With BEEF-vdW, we obtain for Au4Ag2CdSn2 (space group Cm) (remark: doubtful: the cell and its end members may not have kept one structure) an energy of mixing ΔE_mix (reference states: Au4Ag2Cd3 and Au4Ag2Sn3, both in space group C2/m) of 3.585 meV atom⁻¹.